tetragonal MoPt₆Zn [P4/mmm] by r2SCAN meta-GGA → mean Bader charge on molybdenum atoms 1.32 e, mean Bader charge on platinum atoms -0.35 e, mean Bader charge on zinc atoms 0.76 e
KSc2InS4 [P-6m2] by r2SCAN meta-GGA → conduction-band effective mass 0.98 mₑ
Zr6AlO [R-3] by r2SCAN meta-GGA → worst-axis ρ_0λ 23.8 ×10⁻¹⁶ Ω m²
SrPdTe [I41md] by r2SCAN+rVV10 → second-order elastic constant C11 98.1 GPa, second-order elastic constant C12 34.1 GPa, second-order elastic constant C13 49.3 GPa, second-order elastic constant C33 125 GPa, second-order elastic constant C44 18.2 GPa, second-order elastic constant C66 21.4 GPa
Sr2(SeO4)F2 [C2/c] by r2SCAN meta-GGA → energy separation between the two highest valence bands 0.24 eV
triclinic C₁₁H₁₈O₄ [P1̄] by r2SCAN+rVV10 → electron effective mass at 11° from the b axis 3.4 mₑ, electron effective mass at 4° from the a axis 19 mₑ
orthorhombic GaS₂Y₄ [Cmcm] by r2SCAN meta-GGA → partial DOS of Y 4d states at E_F per eV and Y atom 0.86, partial DOS of Ga 4s states at E_F per eV and Ga atom 0.009, partial DOS of Ga 4p states at E_F per eV and Ga atom 0.23, partial DOS of S 3p states at E_F per eV and S atom 0.049
hexagonal Al₃La₂Ru [P6₃/mmc] by r2SCAN meta-GGA → average Bader volume of La 22.4 Å³, average Bader volume of Ru 28.7 Å³, average Bader volume of Al 17.8 Å³